We ran PBE0-D3(BJ)//ωB97X-D3(BJ) on gaseous MoCp(CO)(NO)⁺ (doublet, cation of: carbonyl(cyclopentadienyl)(nitrosyl)molybdenum) and found that its ΔEel(doublet → quartet) is 0.52 eV. When gaseous Ru(N2)⁻ (doublet, anion of: (dinitrogen)ruthenium) is calculated with B2GP-PLYP-D3(BJ)//ωB97X-D3(BJ), the ΔEel(doublet → quartet) is 0.36 eV. When gaseous Ru(CO)⁻ (doublet, anion of: carbonylruthenium) is calculated with B2GP-PLYP-D3(BJ)//ωB97X-D3(BJ) (remark: spin-contaminated), the ΔEel(doublet → quartet) is 0.48 eV. We ran ωB97M-V//ωB97X-D3(BJ) on gaseous TiCl(NMe2)⁻ (doublet, anion of: chloro(dimethylamido)titanium) (remark: a ground state's spin is unsure) and found that its ΔEel(doublet → quartet) is 0.24 eV. We ran r2SCAN-D4//ωB97X-D3(BJ) on gaseous NiF(acac)⁺ (doublet, cation of: (acetylacetonato)fluoronickel) (remark: a ground state's spin is unsure) and found that its ΔEel(doublet → quartet) is 0.04 eV. When gaseous Mo(NtBu)Cl2⁻ (doublet, anion of: (tert-butylimido)dichloromolybdenum) is calculated with B2GP-PLYP-D3(BJ)//ωB97X-D3(BJ) (remark: a ground state's spin is unsure), the ΔEel(doublet → quartet) is 0.21 eV. We ran ωB97M-V//ωB97X-D3(BJ) on gaseous TaMeCl2⁻ (doublet, anion of: dichloro(methyl)tantalum) (remark: a ground state's spin is unsure) and found that its ΔEel(doublet → quartet) is 0.08 eV. We ran ωB97M-V//ωB97X-D3(BJ) on gaseous RuOI2⁻ (doublet, anion of: diiodooxoruthenium) and found that its ΔEel(doublet → quartet) is 0.31 eV. When gaseous Ru(C4H6)⁻ (doublet, anion of: (butadiene)ruthenium) is calculated with r2SCAN-D4//ωB97X-D3(BJ), the ΔEel(doublet → quartet) is 0.15 eV. We ran ωB97M-V//ωB97X-D3(BJ) on gaseous Zr(OMe) (name: methoxozirconium) and found that its ΔEel(doublet → quartet) is 0.39 eV. When gaseous Mo(CO)3⁺ (doublet, cation of: tricarbonylmolybdenum) is calculated with PBE0-D3(BJ)//ωB97X-D3(BJ), the ΔEel(doublet → quartet) is 0.30 eV. We ran ωB97M-V//ωB97X-D3(BJ) on gaseous Ta(NtBu)H⁻ (doublet, anion of: (tert-butylimido)hydridotantalum) and found that its ΔEel(doublet → quartet) is 0.40 eV. When gaseous Hf(NH3)⁺ (doublet, cation of: amminehafnium) is calculated with ωB97M-V//ωB97X-D3(BJ), the ΔEel(doublet → quartet) is 0.61 eV. We ran PBE0-D3(BJ)//ωB97X-D3(BJ) on gaseous Zr(OEt) (name: ethoxozirconium) and found that its ΔEel(doublet → quartet) is 0.08 eV. We ran ωB97M-V//ωB97X-D3(BJ) on gaseous ZrF (name: zirconium monofluoride) (remark: a ground state's spin is unsure) and found that its ΔEel(doublet → quartet) is 0.16 eV. We ran B2GP-PLYP-D3(BJ)//ωB97X-D3(BJ) on gaseous W(O)Me2⁻ (doublet, anion of: dimethyloxotungsten) and found that its ΔEel(doublet → quartet) is 0.56 eV. We ran r2SCAN-D4//ωB97X-D3(BJ) on gaseous TiCl(OMe)⁻ (doublet, anion of: chloro(methoxo)titanium) and found that its ΔEel(doublet → quartet) is 0.14 eV. We ran B2GP-PLYP-D3(BJ)//ωB97X-D3(BJ) on gaseous MoCp2Cl2⁻ (doublet, in loosely held pieces, anion of: dichlorobis(cyclopentadienyl)molybdenum) and found that its ΔEel(doublet → quartet) is 0.53 eV. We ran r2SCAN-D4//ωB97X-D3(BJ) on gaseous RhCl(NH2) (name: amidochlororhodium) (remark: a ground state's spin is unsure) and found that its ΔEel(doublet → quartet) is -0.05 eV. When gaseous RhI⁻ (doublet, anion of: rhodium monoiodide) is calculated with PBE0-D3(BJ)//ωB97X-D3(BJ), the ΔEel(doublet → quartet) is 0.12 eV. When gaseous Fe(CO)3⁻ (doublet, anion of: tricarbonyliron) is calculated with r2SCAN-D4//ωB97X-D3(BJ) (remark: a ground state's spin is unsure), the ΔEel(doublet → quartet) is 0.40 eV. When gaseous Ru(CNMe)⁻ (doublet, anion of: (methyl isocyanide)ruthenium) is calculated with r2SCAN-D4//ωB97X-D3(BJ), the ΔEel(doublet → quartet) is 0.53 eV. When gaseous TaCl(OMe) (name: chloro(methoxo)tantalum) is calculated with ωB97M-V//ωB97X-D3(BJ) (remark: a ground state's spin is unsure; spin-contaminated), the ΔEel(doublet → quartet) is 0.16 eV. When gaseous NiCl2(OMe2)⁺ (doublet, cation of: dichloro(dimethyl ether)nickel) is calculated with B2GP-PLYP-D3(BJ)//ωB97X-D3(BJ) (remark: a ground state's spin is unsure), the ΔEel(doublet → quartet) is 0.17 eV.